DFT results

| compound | space group | theory | bulk modulus [GPa] |
|---|---|---|---|
| ZnInNS | Pca21, #29 | DFT-r2SCAN | 105 |
| beta-MgPd3 | Pm-3m | DFT-r2SCAN | 144 |